First-principles data

We ran DFT-PBE on PdTaNbS6 (Cm) and found that its electronic density of states near the Fermi level (within about 0.2 eV) is 0.153 states/eV per atom.

When the (100) ScNi2Si2 surface (#139) (5.7 Å film) is calculated with DFT (r2SCAN), the electronic density of states near the Fermi level (within about 0.2 eV) is 0.669 states/eV per atom.

We ran DFT-PBE on the (100) Sr2CuO2Br2 surface (#139) (4.0 Å film) and found that its electronic density of states near the Fermi level (within about 0.2 eV) is 0.240 states/eV per atom.

When the (010) surface of WRuO4 (Cmmm) (13.7 Å film) is calculated with DFT-PBEsol, the electronic density of states near the Fermi level (within about 0.2 eV) is 0.467 states/eV per atom.

When delta-hafnium(III) nitride is calculated with DFT-PBEsol, the electronic density of states near the Fermi level (within about 0.2 eV) is 0.313 states/eV per atom and the average Fermi velocity is 10.69 10⁵ m/s.

We ran DFT (r2SCAN) on a slab cut parallel to the (110) plane of cobalt disilicide (about 9 Å thick, with W for the outermost Si) and found that its electronic density of states near the Fermi level (within about 0.2 eV) is 0.554 states/eV per atom, its spin polarization ratio near the Fermi energy is -14.82 % and its max. atomic spin moment m_s is 0.446 Bohr magnetons.

When the (110) Mg2PdZn surface (#123) (6.8 Å film) is calculated with revPBE, the electronic density of states near the Fermi level (within about 0.2 eV) is 0.339 states/eV per atom.

When L10 NiFe (#123) is calculated with DFT-PBEsol, the electronic density of states near the Fermi level (within about 0.2 eV) is 0.639 states/eV per atom, the average Fermi velocity is 4.558 10⁵ m/s, the spin polarization ratio near the Fermi energy is -48.17 % and the max. atomic spin moment m_s is 2.683 Bohr magnetons. As measured, Fe0.5Ni0.5 (alloy, Fm-3m) has an ordered moment of 2.6 μB (for Fe, neutron diffraction and magnetometry).

When the (110) CsCl-type LiAg surface (#221) (17.6 Å film) is calculated with LDA (VWN) (remark: doubtful), the electronic density of states near the Fermi level (within about 0.2 eV) is 0.331 states/eV per atom.

We ran DFT-PBEsol on the (101) RuSn2 surface (#140) (10.6 Å film) and found that its electronic density of states near the Fermi level (within about 0.2 eV) is 0.576 states/eV per atom.

We ran r²SCAN+SOC on the (010) HfZrTiN3 surface (#44) (8.9 Å film) and found that its electronic density of states near the Fermi level (within about 0.2 eV) is 0.433 states/eV per atom.

We ran WC on Ag2CuSb (#31) and found that its electronic density of states near the Fermi level (within about 0.2 eV) is 0.243 states/eV per atom.